DFT results

AgAlSiTe4 (I-4), neutral Al vacancy defect (Vac_Al), 35-atom supercell, elemental reference states; r2SCAN+D3(BJ)-ATM; formation energy: 2.98 eV